Calculated properties

[DFT (PBEsol)] Al1 Ba2 Zn1 in R3m, no. 160 (remark: doubtful): free-carrier plasma energy in the c direction = 1.907 eV, ρ0 × λ (∥ c) = 32.28 10⁻¹⁶ Ω m²
[r2SCAN meta-GGA] Au2 Ge2 Sr1 in I4/mmm, no. 139 (remark: doubtful): free-carrier plasma energy in the c direction = 4.234 eV
[r²SCAN+rVV10] Ni1 Ta1 in P4/mmm, no. 123, lattice fixed to that of TaPd: free-carrier plasma energy in the c direction = 5.473 eV, ⟨ρλ⟩ (orientational average) = 7.454 10⁻¹⁶ Ω m², product of resistivity and electron mean free path in the ab plane = 6.868 10⁻¹⁶ Ω m², ρ0 × λ (∥ c) = 8.986 10⁻¹⁶ Ω m²
[r²SCAN+rVV10] Ni3 W1 in I4/mmm, no. 139 (remark: doubtful): free-carrier plasma energy in the c direction = 2.616 eV
[r2SCAN meta-GGA] In2 Ti3 W1 in P4/mmm, no. 123 (remark: doubtful): free-carrier plasma energy in the c direction = 1.342 eV
[optB86b-vdW] Ge1 Mg2 Sn1 in I4/mmm, no. 139 (remark: doubtful): free-carrier plasma energy in the c direction = 7.560 eV
[r2SCAN meta-GGA] Al1 Mo3 Zr2 in R-3m, no. 166, lattice fixed to that of Zr2V3Al (remark: doubtful): free-carrier plasma energy in the c direction = 3.794 eV, ρ0 × λ (∥ c) = 18.34 10⁻¹⁶ Ω m²
[DFT (PBEsol)] Mo2Zn in P-3m1, on the lattice of Mo2Al (remark: doubtful): free-carrier plasma energy in the c direction = 4.540 eV